{"formula": "InAuSb2", "sg": "P-4m2", "case": "on the lattice of InGaSb2", "xc": "DFT-PBEsol", "calculated energy band gap [eV]": 0.0}
{"formula": "Mn6Cd2CN", "sg": "P4/mmm", "xc": "DFT-r2SCAN", "net magnetic moment μ [Bohr magnetons per atom]": 2.1}
{"formula": "ZnHg₂Te₃", "sg": "Imm2, orthorhombic", "case": "+3% uniaxial strain along [010]", "xc": "DFT-PBE", "calculated energy band gap [eV]": 0.0}
{"formula": "ordered In₀.₇₅Al₀.₂₅N", "sg": "Pm, monoclinic", "xc": "PBE+D3", "remark": "doubtful: the gap is so narrow that the bands may be inverted", "direction-averaged hole mass m_h (harmonic mean) [m₀]": 0.139}